Compound  Space group  System  Functional  ΔE_sub [eV]
monoclinic Y6SiS5  C2/m  In_Y center (site 1 of 2), 1/18 substitution  MACE-MPA-0 (machine-learned potential)  3.1
tetragonal Zr4NiZn3  P4/mmm  Cd_Zn center (site 2 of 2), 1/12 substitution  PBEsol  0.6